amorphous InGaZnO4 of low density (5.53 g/cm³), O atom (of a hydroxyl; neighbours Ga at 2.05 Å (which has 4 O), In at 2.30 Å (6 O), In at 2.39 Å (5 O); H at 0.987 Å; 0.99 Å from the defect) at an O vacancy holding two H (charge +2; as one H on metal and a hydroxyl; the missing O was bonded to 2 In, 1 Ga and 1 Zn; nearest metals Ga at 1.7 Å, Zn at 2.0 Å, In at 2.6 Å, In at 2.9 Å and Ga at 3.1 Å); HSE06 ΔSCF on r2SCAN geometries (remark: a learned potential made the glass; without the cell's charged background, about 0.2 eV higher per unit of positive charge); core-level O 1s binding-energy shift (relative to its element's mean in the defect-free film) 1.74 eV